crystal	case	theory	remark	effective correlation energy U_eff at charge state +2 [eV]
Ga_i at the a-SiO₂/a-InGaZnO₄ interface (model no. 2)	0.5 Å into the amorphous InGaZnO4 from interface 2, bonded to 5 O at charge +3, bonded to 1 In + 3 O at charge +1	r2SCAN meta-GGA	one site in one model; includes a wider rearrangement of the stack; the defect moves or rebonds away from this site; not converged with the cell's size; its depth differs with its charge; the same calculation in HSE06 missed its lab check	-1.83